Q: What does DFT (PBEsol) give for a (001) film of Mo (about 8 Å thick)?
A: The electronic density of states near the Fermi level (within about 0.2 eV) is 0.895 states/eV per atom.

Q: What does HSE06 hybrid DFT give for a (100) slab of tetragonal FeCoPt [#107] (6.7 Å thick layer)?
A: The electronic density of states near the Fermi level (within about 0.2 eV) is 0.323 states/eV per atom, the spin polarization ratio near the Fermi energy is -24.09 % and the largest atomic spin magnetic moment is 3.380 μ_B.

Q: What does r2SCAN+rVV10 give for a (100) slab of orthorhombic NiBi [#63] (5.5 Å thick layer) (remark: doubtful)?
A: The electronic density of states near the Fermi level (within about 0.2 eV) is 0.484 states/eV per atom.

Task: estimate the DFT (PBEsol) result for a (010) slab of orthorhombic CuPS [#62] (8.8 Å thick layer).
Answer: electronic density of states near the Fermi level (within about 0.2 eV) 0.363 states/eV per atom

Task: estimate the r2SCAN+rVV10 result for a (101) slab of tetragonal Ta4VMn5 [#123] (5.9 Å thick layer).
Answer: electronic density of states near the Fermi level (within about 0.2 eV) 0.708 states/eV per atom

Q: What does DFT-LDA give for a (001) slab of orthorhombic VNi3 [#59] (8.7 Å thick layer)?
A: The electronic density of states near the Fermi level (within about 0.2 eV) is 0.980 states/eV per atom.

Task: estimate the HSE06 hybrid DFT result for a (100) slab of monoclinic Co2Pt3Ni4 [#12] (10.4 Å thick layer).
Answer: electronic density of states near the Fermi level (within about 0.2 eV) 0.273 states/eV per atom, spin polarization ratio near the Fermi energy -28.37 % and largest atomic spin magnetic moment 2.494 μ_B

Q: What does vdW-DF-cx give for trigonal MgYNi2Si2 [#164]?
A: The electronic density of states near the Fermi level (within about 0.2 eV) is 0.521 states/eV per atom.

Task: estimate the mBEEF result for Y3AsS2 [Immm].
Answer: electronic density of states near the Fermi level (within about 0.2 eV) 0.367 states/eV per atom

Q: What does HSE06 hybrid DFT give for a (11-20) film of TiAuAl (about 11 Å thick)?
A: The electronic density of states near the Fermi level (within about 0.2 eV) is 0.518 states/eV per atom.

Q: What does PBEsol+SOC give for tetragonal YFeB [#129]?
A: The electronic density of states near the Fermi level (within about 0.2 eV) is 0.997 states/eV per atom, the largest atomic spin magnetic moment is 0.808 μ_B and the largest magnitude of the atomic orbital moment μL is 0.041 μ_B.

Q: What does r2SCAN meta-GGA give for a slab cut parallel to the (10-10) plane of Sc3Ru2NiSn3 (thickness ≈ 13 Å, indices referred to the ordered cell, Hf substituted for the outermost Sc)?
A: The electronic density of states near the Fermi level (within about 0.2 eV) is 0.577 states/eV per atom.